Calculated properties

ZnPb5Se6 (space group C2/m) / MACE-MPA-0 (machine-learned potential) / formation energy -0.51 eV per atom
Nb6PdGa (space group Pm-3) / DFT-HSE06 / formation energy -0.21 eV per atom
CaMgGe (space group P63mc) / DFT-PBEsol / formation energy -0.53 eV per atom
Sn8PbSi (space group I-4) / DFT-HSE06 / formation energy 0.08 eV per atom
CdZnTe2 (space group Cm) / SevenNet-0 (machine-learned potential) / formation energy -0.48 eV per atom
In4NSb3 (space group P3m1) / DFT-PBEsol / formation energy 0.21 eV per atom
BaCaAg2As2 (space group P-3m1) / r²SCAN+SOC / formation energy -0.91 eV per atom
HfZn5 (space group Cmmm) / DFT (LDA) (remark: doubtful: it includes the strain energy of another functional's geometry) / formation energy -0.12 eV per atom